Simulation summary

glassy InGaZnO4, Zn atom (neighbours O at 2.04, 2.06, 2.14 and 2.25 Å; H at 1.80 Å; nearest metal Zn at 2.74 Å; 1.8 Å from the defect) at an O vacancy holding one H (charge +1; as H on metal; the missing O was bonded to 1 In and 3 Zn; nearest metals Zn at 1.9 Å, Zn at 2.0 Å, In at 2.0 Å, Zn at 2.8 Å and Zn at 3.3 Å); LAK on r²SCAN geometries (remark: such values missed their lab check; a learned potential made the glass; includes a lasting rearrangement of the glass; the sign means little, as η is near 1); quadrupole coupling C_Q of ⁶⁷Zn 18.3 MHz; field-gradient asymmetry η 0.87